Computed values

Formula & System & Theory & Remark & ZPE-uncorrected reaction energy (electronic energies only) [eV] & ΔG$_{rxn}$ (200 °C, each gas at 1 bar) [eV] & ΔG$_{rxn}$ (300 °C, each gas at 1 bar) [eV] & ΔG$_{rxn}$ (400 °C, each gas at 1 bar) [eV] \\
\hline
reaction MoF$_{6}$(g) + 4 SiH$_{3}$N(CH$_{3}$)$_{2}$(g) → MoSi$_{2}$(s) + 2 SiHF$_{3}$(g) + 4 HN(CH$_{3}$)$_{2}$(g) + 3 H$_{2}$(g) & - & rev-vdW-DF2 & this method missed its lab check, putting depositions too far uphill & -7.11 & -9.11 & -9.56 & -10.00 \\
reaction W((CH3)3CN)2(N(CH3)2)2(g) + 2 (CH3)2NNH2(g) → W(s) + 4 HN(CH3)2(g) + 3 CH3NCH2(g) + CH3CN(g) & - & r²SCAN+rVV10//rev-vdW-DF2 & this method missed its lab check, putting depositions too far uphill & 3.65 & -0.70 & -1.53 & -2.34 \\
reaction 5 Mo(N(CH3)2)4(g) + 3/2 Si2H6(g) → Mo5Si3(s) + 29/2 HN(CH3)2(g) + 11/2 CH3NCH2(g) & - & optB88-vdW//rev-vdW-DF2 & this method missed its lab check, putting depositions too far uphill & -3.33 & -12.78 & -14.80 & -16.78 \\
reaction 3 Al(C2H5)3(g) + 2 Ni(CO)4(g) → Ni2Al3(s) + 9 C2H4(g) + 8 CO(g) + 9/2 H2(g) & - & RPBE//rev-vdW-DF2 & this method missed its lab check, putting depositions too far uphill & 9.27 & -2.58 & -4.71 & -6.81 \\
reaction TaI5(g) + (CH3)3CNH2(g) → TaN(s) + 1/4 CH3C(CH2)CH3(g) + CH2CCH2(g) + 5 HI(g) & - & RPBE//rev-vdW-DF2 & this method missed its lab check, putting depositions too far uphill & 4.43 & 0.80 & 0.22 & -0.37 \\
reaction Ni(acac)2(g) + 6 NH3(g) → Ni(s) + 6 HCN(g) + 4 CO(g) + 13 H2(g) & acac: acetylacetonate & RPBE//rev-vdW-DF2 & this method missed its lab check, putting depositions too far uphill & 17.22 & 3.49 & 1.30 & -0.92 \\
reaction Mo(N(CH3)2)4(g) + 5/2 N2H4(g) → MoN(s) + 8 HCN(g) + 13 H2(g) & - & optB88-vdW//rev-vdW-DF2 & this method missed its lab check, putting depositions too far uphill & 10.86 & -3.71 & -6.06 & -8.44 \\
reaction Ti(N(CH3)2)3Cp(g) + 2 SiH3CH3(g) → TiSi2(s) + CpH(g) + HN(CH3)2(g) + 2 CH3NCH2(g) + 2 H2(g) + 2 CH4(g) & - & r²SCAN+rVV10//rev-vdW-DF2 & this method missed its lab check, putting depositions too far uphill & 2.64 & -0.72 & -1.38 & -2.03 \\
reaction ZrF4(g) + 4 SiH2I2(g) → ZrSi2(s) + 2 SiF2(g) + 4 H2(g) + 8 I(g) & - & r²SCAN+rVV10//rev-vdW-DF2 & this method missed its lab check, putting depositions too far uphill & 16.83 & 12.23 & 11.30 & 10.37 \\
reaction Co(Me-amd)2(g) + 8 H2O(g) → Co(s) + 4 CO2(g) + 4 HCN(g) + 15 H2(g) & Me-amd: N,N'-dimethylacetamidinate & optB88-vdW//rev-vdW-DF2 & this method missed its lab check, putting depositions too far uphill & 9.51 & -1.65 & -3.33 & -5.05 \\
reaction Ti(N(CH3)2)3Cp(g) + 11 AlH(CH3)2(g) → TiAl(s) + 10 Al(CH3)3(g) + 3 HCN(g) + 7/2 H2(g) & - & optB88-vdW//rev-vdW-DF2 & this method missed its lab check, putting depositions too far uphill & -0.08 & -3.42 & -4.11 & -4.79 \\
reaction Al(C2H5)3(g) + 1/3 [CuCl]3(g) → Cu(s) + Al(C2H5)2Cl(g) + 1/2 C2H4(g) + 1/2 C2H6(g) & - & optB88-vdW//rev-vdW-DF2 & this method missed its lab check, putting depositions too far uphill & -1.36 & -1.72 & -1.79 & -1.87 \\
ScBr$_{3}$(g) + 5/6 Si$_{3}$H$_{8}$(g) → ScSi(s) + 3/2 SiBr$_{2}$(g) + 10/3 H$_{2}$(g) & - & optB88-vdW//rev-vdW-DF2 & this method missed its lab check, putting depositions too far uphill & 2.19 & 0.54 & 0.24 & -0.07 \\
reaction SiH(CH3)3(g) → SiC(s) + H2(g) + 2 CH4(g) & - & optB88-vdW//rev-vdW-DF2 & not checked against measurements & -0.40 & -1.51 & -1.70 & -1.89 \\
reaction Ni(acac)2(g) + SiH3N(CH3)2(g) → NiSi(s) + 2 Hacac(g) + CH3NCH2(g) + H2(g) & Hacac: acetylacetone (enol), acac: acetylacetonate & rev-vdW-DF2 & this method missed its lab check, putting depositions too far uphill & -0.28 & -1.80 & -2.09 & -2.38 \\
reaction Hf(CH3)2Cp2(g) + SiH3CH3(g) → HfSi(s) + 2 CpH(g) + 1/2 C2H4(g) + 2 CH4(g) & - & optB88-vdW//rev-vdW-DF2 & this method missed its lab check, putting depositions too far uphill & 0.45 & -1.00 & -1.33 & -1.64 \\